{"formula": "hexagonal TaGe2 (0001)", "sg": "P6_222", "case": "11.3 Å slab", "xc": "DFT (PBE)", "surface energy per unit area [J/m2]": 1.73}
{"formula": "zinc-blende FeN (110)", "sg": "F-43m", "case": "7.5 Å slab", "xc": "WC", "work function [eV]": 5.02}
{"formula": "orthorhombic MgZn2O3", "sg": "Ama2", "xc": "DFT (PBE)", "D_calc [g/cc]": 3.737, "average nearest-neighbor distance [Å]": 1.990, "lattice constant a [Å]": 5.673, "cell parameter along the b axis [Å]": 7.998, "lattice constant c [Å]": 7.954, "mean Mg–neighbor distance (4 nearest neighbors) [Å]": 1.986}
{"formula": "epsilon-Hf3N2", "xc": "DFT (PBEsol)", "average DOS within approximately ±0.4 eV of the Fermi level [states/eV per atom]": 0.397}